Calculated properties

r2SCAN gives Zr on W's site in WN (Pm-3m) a q_Bader(Zr) of 1.91 e, a μ(Zr) of 0 μ_B, a trace of the relaxation volume tensor of 5.1 Å^3 and a shortest Zr-N interatomic distance of 2.14 Å.

r2SCAN predicts that a vacancy–hydrogen defect pair (Va_Zr–Hᵢ) in zirconium orthosilicate (ZrSiO₄) (No. 141) (charge -3, atom: Zr with 8 O at 1.98 to 2.44 Å, 3.5 Å from the defect) has a ground-state partial charge on zirconium from Bader analysis of 2.73 e and a defect-induced change in the Bader charge on zirconium of -0.02 e.

r²SCAN on r²SCAN+rVV10 geometries gives a surface Zr atom (bonded to 5 O, and to Cl of the adsorbate; 0.8 Å below the adsorbate-free surface's top heavy atom) beside the adsorbed product of the step TiCl3* → TiCl2* + Cl* (earlier: TiCl4 dissociates at its bond to Cl) on bare monoclinic ZrO2(-111) (coverage 0.75 per nm²) (remark: the product may have lower forms) a Bader effective charge of zirconium in the ground state of 2.60 e and a final-state Bader charge of Zr, including the core-hole charge of 2.65 e.

r2SCAN gives a zirconium–vacancy defect pair (Zr_Y–Va_Y) in bixbyite yttrium(III) oxide (charge -2, on the Y site with 6 O at 2.28 Å and the Y site with 6 O at 2.25 to 2.33 Å, atom: Zr with 6 O at 1.99 to 2.29 Å, part of the defect) a ground-state partial charge on zirconium from Bader analysis of 2.60 e.

r²SCAN on r²SCAN+rVV10 geometries predicts that a Zr atom (bonded to 3 N and C, and to 3 Co of the surface) of intact adsorbed ZrCp(NMe2)3 on bare CoSi2(111), ending in a Si-Co-Si trilayer (coverage 0.91 per nm²) (remark: partly dissociated, with a bond stretched by over 18%) has a Bader effective charge of zirconium in the ground state of 2.04 e, a final-state Bader charge of Zr, including the core-hole charge of 1.67 e and a core-hole-induced increase in the adsorbate's Bader electron count (overestimates CT) of 1.14.